{"compound": "cubic AgTi7", "space_group": "Fm-3m", "method": "r²SCAN", "mean density of states in a window of roughly ±0.2 eV centred on E_F [states/eV per atom]": 1.790}
{"compound": "tetragonal CuInTe2", "space_group": "I-42d", "method": "B1WC", "calculated smallest direct gap [eV]": 0.894, "experiment": "band gap 0.96 eV (approximate)"}